DFT results

Calculations on rhodium diffusion by exchange with a vacancy in hexagonal titanium diboride (P6/mmm) (on Ti's site, paired with a vacancy of Ti) with PBEsol on r2SCAN geometries (remark: not checked against measurements; may not be converged with the cell's size) yield a solute-vacancy binding energy (positive if they attract) of 0.67 eV. Calculations on HCHO* → HCO* + H* on Ru(0001) at a DMBD precoverage of 1.3 nm⁻² (1.59 nm² cell, dmbd: 2,3-dimethylbutadiene) with r2SCAN+rVV10//rev-vdW-DF2 (remark: the same calculation in rev-vdW-DF2 missed its lab check on clean surfaces' barriers) yield an activation barrier from the adsorbed reactant of 0.14 eV. With r2SCAN with HSE06 band edges, we obtain for the Pdᵢ defect in orthorhombic silicon carbodiimide nitride (Aea2) (remark: a lower state may be missing; less sure for a partly filled d or f shell; an unsure finite-size correction; the host's gap may be too narrow) a transition level above valence band (+2/+1) of 1.01 eV and a transition level below conduction band (+2/+1) of 4.76 eV. With r2SCAN+rVV10 on r2SCAN geometries, we obtain for a single interstitial Rh atom in a-Na₂Si₂O₅ (charge 0, mean over cells' lowest sites) (remark: not checked against measurements; a learned potential made the glass) a solution energy (against bulk Rh) of 3.12 eV and a solution energy (against a free Rh atom) of -2.66 eV. With rev-vdW-DF2, we obtain for SiH₂I₂ adsorbed on the Si-terminated CoSi₂(111) surface pre-covered by 5.4 Co nm⁻² (1.12 nm² cell) (remark: this method missed its lab check on clean surfaces; an adsorbed state may be short-lived; it may split as it lands) an adsorption energy (negative if bound) of -2.85 eV. With RPBE on r2SCAN geometries, we obtain for sodium diffusion by exchange with a vacancy in hexagonal osmium (P6₃/mmc) (on Os's site, paired with a vacancy of Os) (remark: the same calculation in r2SCAN missed its lab check on differences between solutes) an activation energy of diffusion with equilibrium vacancies of 5.41 eV and an activation energy of diffusion at a fixed vacancy concentration of 2.34 eV. With HSE06, we obtain for O interstitial near the SiO₂–Si(111) interface (0.7 Å into the Si from interface 2, bonded to 2 Si at charge 0, bonded to 2 Si at charge -2) (remark: one site in one model; its rebonding leaves an atom further out short of a bond; its depth differs with its charge) a net spin moment (charge state -1) of 1 μB, a length of the O atom's shortest bond, to Si (charge state -1) of 1.660 Å, an intrinsic atomic orbital (IAO) charge of the O atom (charge state -1) of -0.93 e and a largest Hirshfeld spin of one atom, on Si (charge state -1) of 0.39 μB. Calculations on an F atom (bonded to 2 Hf of the surface) of reacted MoF6 (split into F5Mo (on O) and F (on Hf)) on aminated m-HfO₂(001) surface with bridging NH₂ and bridging OH coverages of 3.8 and 3.8 nm⁻², respectively (coverage 0.95 per nm²) with r2SCAN+rVV10 (remark: the surface is metastable, as it has a lower form; other products may be lower) yield a shortest bond length F-Hf (to the surface) of 2.10 Å, a longest bond length F-Hf (to the surface) of 2.15 Å and a height above the adsorbate-free surface's top heavy atom of -1.0 Å. Calculations on a surface F atom (bonded to Al of the adsorbate; accepting an H bond from N; 1.5 Å above the adsorbate-free surface's top heavy atom) beside reacted AlEt3 (split into C4H10AlF (with F from the slab, on F) and C2H5 (on Si)) on β-Si3N4(0001) with 6.0 F and 6.0 NH per nm² (coverage 0.67 per nm²) with r2SCAN ΔSCF on r2SCAN+rVV10 geometries (remark: its lab check passed, but had no case like this; other products may be lower) yield a core-level F 1s binding energy (from the vacuum level of the adsorbate-free surface, calibrated to one measured line) of 690.08 eV. Calculations on diffusion of interstitial iodine in tetragonal dititanium nitride (P4₂/mnm) with PBEsol on rescaled r2SCAN geometries (remark: not checked against measurements; the lowest interstitial has a host atom off its site, which may take a high barrier to reach; in the undisturbed crystal it would dissolve less, bind to vacancies more strongly and perhaps move faster; the small cell strains the interstitial, raising its energy; the small cell strains the saddle, raising its energy; reaching this path from the most stable site may cost more) yield a migration barrier for diffusion in three dimensions (without zero-point energy) of 2.17 eV and a migration barrier for diffusion in three dimensions (with zero-point energy from r2SCAN) of 2.16 eV. With PBEsol, we obtain for the band of the O-H stretch of OH bonded to Si (one mode per cell) at the reacting site before the step O-SiMe3* + AlMe3 → O-AlMe2* + SiMe4 (earlier: SiMe3(NMe2) binds at O-H and loses NMe2 as HNMe2) on (101)-oriented alpha-cristobalite SiO₂ with 4.9 Q3 Si-OH surface sites per nm² (1.6 nm² cell) (remark: such values missed their lab check in r2SCAN+rVV10) a harmonic wavenumber of 3651 cm-1. Calculations on interstitial Cl in Ti2AlN (P63/mmc) (most stable site, Cl next to 2 Ti and 3 Al, Cl taken from Cl2 gas) with r²SCAN (remark: not checked against measurements) yield a solution energy (without zero-point energy) of 1.94 eV and a solution energy (with zero-point energy) of 1.98 eV. With optB88-vdW//rev-vdW-DF2, we obtain for the reaction Ta(HCl)NCl3* → TaNCl3* + HCl* on N-terminated ε-TaN(10-11) (remark: the same calculation in rev-vdW-DF2 missed its lab check; a reactant or product has no intact minimum) an activation barrier from the adsorbed reactant of 0.12 eV. Calculations on the bond scission of adsorbed CH₂F₂ that gives CHF₂* and H* on rhodium (100) with harmonic transition-state theory on r2SCAN+rVV10//rev-vdW-DF2 (remark: the same calculation in rev-vdW-DF2 missed its lab check on barriers) yield a log10 of the forward rate constant in s⁻¹ (200 °C) of 8.2, a log10 of the forward rate constant in s⁻¹ (300 °C) of 8.8, a log10 of the forward rate constant in s⁻¹ (400 °C) of 9.3, a log10 of the backward rate constant in s⁻¹ (300 °C, per site at unit coverages) of 4.3 and a log10 of the reaction probability per collision from the gas (300 °C) of -3.2. Calculations on the gas-phase abstraction NbH3Cp2 + Cl → NbH2Cp2 + HCl with ωB97X-D3(BJ) yield a Nb-H distance (reacting bond in the first reactant) of 1.74 Å, a Nb-H Mayer bond order (reacting bond in the first reactant) of 0.85 and a Hirshfeld charge on the Nb in the first reactant of 0.41 e. With r²SCAN, we obtain for an O atom (bonded to 3 In and 1 Zn; to 4 In and 1 Zn without the defect; 3.30 Å from the defect) at an O vacancy (charge 0; the missing O was bonded to 3 In; nearest metals In at 2.0 Å, In at 2.3 Å, In at 2.6 Å, Zn at 3.2 Å and Zn at 3.3 Å) in non-crystalline In-Zn oxide of metal composition In:Zn = 1:1 (remark: not checked against measurements; a learned potential made the glass; it may ionize in a larger cell; with the core hole its sign may differ) an initial-state O 1s binding-energy shift (relative to its element's mean in the defect-free film) of 0.33 eV and an initial-state O 1s binding-energy shift (relative to the same atom without the defect) of -0.06 eV.